1. I-42d AgAlS$_{2}$ (103)/I-42d CuInS$_{2}$ (103) heterojunction: r2SCAN+rVV10 with HSE06 band edges ΔE$_{v}$ (AgAlS$_{2}$ relative to CuInS$_{2}$) -0.932 eV, ΔE$_{c}$ (AgAlS$_{2}$ relative to CuInS$_{2}$) 1.07 eV